First-principles data

crystal  system  theory  remark  result
gaseous TaCl4(OSiH3)⁻  doublet, anion of: tetrachloro(siloxo)tantalum  ωB97X-D3(BJ)  -  Hirshfeld charge on the Ta atom 0.49 e; least positive Hirshfeld charge on one Cl atom -0.34 e; most positive Hirshfeld charge on one Cl atom -0.27 e; Hirshfeld charge on the siloxo ligand -0.29 e; Hirshfeld spin population on the Ta atom 0.78; lowest Hirshfeld spin population on one Cl atom 0.05
gaseous Ta(NtBu)Br3⁻  doublet, anion of: tribromo(tert-butylimido)tantalum  ωB97X-D3(BJ)  -  Hirshfeld charge on the Ta atom 0.36 e; Hirshfeld charge on the tert-butylimido ligand -0.39 e; least positive Hirshfeld charge on one Br atom -0.34 e; most positive Hirshfeld charge on one Br atom -0.29 e; Hirshfeld spin population on the Ta atom 0.81; Hirshfeld spin population on the tert-butylimido ligand -0.01
gaseous TaCl4(NMe2)⁻  doublet, anion of: tetrachloro(dimethylamido)tantalum  ωB97X-D3(BJ)  -  Hirshfeld charge on the Ta atom 0.47 e; least positive Hirshfeld charge on one Cl atom -0.33 e; most positive Hirshfeld charge on one Cl atom -0.29 e; Hirshfeld charge on the dimethylamido ligand -0.23 e; Hirshfeld spin population on the Ta atom 0.79; lowest Hirshfeld spin population on one Cl atom 0.02
gaseous TaF4(NCO)⁻  doublet, anion of: tetrafluoro(isocyanato)tantalum  ωB97X-D3(BJ)  -  Hirshfeld charge on the Ta atom 0.67 e; least positive Hirshfeld charge on one F atom -0.31 e; most positive Hirshfeld charge on one F atom -0.30 e; Hirshfeld charge on the isocyanato ligand -0.44 e; Hirshfeld spin population on the Ta atom 0.79; lowest Hirshfeld spin population on one F atom 0.01
gaseous TaCl4(OEt)  name: tetrachloro(ethoxo)tantalum  ωB97X-D3(BJ)  -  Hirshfeld charge on the Ta atom 0.67 e; least positive Hirshfeld charge on one Cl atom -0.20 e; most positive Hirshfeld charge on one Cl atom -0.14 e; Hirshfeld charge on the ethoxo ligand -0.01 e
gaseous TaCl  name: tantalum monochloride  ωB97X-D3(BJ)  a ground state's spin is unsure  Hirshfeld charge on the Ta atom 0.16 e; Hirshfeld charge on the Cl atom -0.16 e; Hirshfeld spin population on the Ta atom 1.95; Hirshfeld spin population on the Cl atom 0.05
gaseous Ta(CF3)Cl4  name: tetrachloro(trifluoromethyl)tantalum  ωB97X-D3(BJ)  -  Hirshfeld charge on the Ta atom 0.59 e; Hirshfeld charge on the trifluoromethyl ligand -0.18 e; least positive Hirshfeld charge on one Cl atom -0.12 e; most positive Hirshfeld charge on one Cl atom -0.08 e
gaseous TaH2F3⁺  doublet, rearranged, cation of: trifluorodihydridotantalum  ωB97X-D3(BJ)  -  Hirshfeld charge on the Ta atom 1.18 e; least positive Hirshfeld charge on one H atom 0.08 e; most positive Hirshfeld charge on one H atom 0.10 e; Hirshfeld charge on each F atom -0.11 e; Hirshfeld spin population on the Ta atom 0.91; lowest Hirshfeld spin population on one H atom 0.02
gaseous Ta(iPr)Cl4⁺  doublet, cation of: tetrachloro(isopropyl)tantalum  ωB97X-D3(BJ)  -  Hirshfeld charge on the Ta atom 0.69 e; Hirshfeld charge on the isopropyl ligand 0.26 e; Hirshfeld charge on each Cl atom 0.01 e; Hirshfeld spin population on the Ta atom 0.15; Hirshfeld spin population on the isopropyl ligand 0.75; Hirshfeld spin population on each Cl atom 0.01